First-principles data

1. N-site-doped GaN (P63mc, [Ge]/([Ge]+[N]) = 2.78%, N_Ge = 1.2×10²¹ cm⁻³), periodic array of neutral dopants, at the undoped r2SCAN lattice, no spin-orbit coupling: HSE06 on r²SCAN geometries (remark: not checked against measurements) calculated mean energy of the second-lowest minority-spin Ge p level in the gap (above the valence band edge) 2.01 eV, calculated bottom of the second-lowest minority-spin Ge p level in the gap (above the valence band edge) 1.93 eV, calculated top of the second-lowest minority-spin Ge p level in the gap (above the valence band edge) 2.14 eV, filling of the second-lowest minority-spin Ge p level in the gap 20 %, share on Ge of the second-lowest minority-spin Ge p level in the gap 31 %